DFT results

[optB88-vdW//rev-vdW-DF2] conversion of surface-bound H2 to 2 H adatoms on the Ru(10-15) facet with an EtCp surface density of 2.4 per nm², 1.69 nm² surface supercell (remark: not checked against measurements; it may split as it lands): reaction energy for separately adsorbed reactants and products = -0.71 eV
[RPBE//rev-vdW-DF2] elementary step Mo(C6H6)* → Mo* + C6H6* over the (110) facet of molybdenum with oxygen preadsorbed at 10.7 atoms nm⁻², 1.12 nm² surface supercell (remark: this method puts whole depositions too far uphill; the layer rearranges into a higher form than its reference, and a lower one may exist; the layer has a lower arrangement that the search missed): reaction energy for separately adsorbed reactants and products = 1.57 eV